H interstitial in amorphous InGaZnO$_{4}$ (site mean) was studied in DD-PBE0 + transition-state theory with r2SCAN prefactors (remark: a learned potential made the glass; not checked against measurements; in r2SCAN it would probably ionise first at some sites), where its log10 of the lowest-barrier hop's rate per second (charge -1, H moves among the metals, at 100 °C) equals 2.4, its log10 of the lowest-barrier hop's rate per second (charge -1, H moves among the metals, at 250 °C) equals 5.5 and its log10 of the lowest-barrier hop's rate per second (charge -1, H moves among the metals, at 400 °C) equals 7.2.